DFT results

With r²SCAN, we obtain for dihafnium sulfide (P6₃/mmc) a volume of 19.3 Å³ per atom.
With TM, we obtain for ZrAgCd₂ (P4/mmm) a volume of 20.0 Å³ per atom.
Calculations on CoCu₃ (C2/m) with PBEsol yield a volume of 11.1 Å³ per atom.
Calculations on La₂YSc (Pmmm) with r2SCAN+SOC yield a volume of 32.9 Å³ per atom.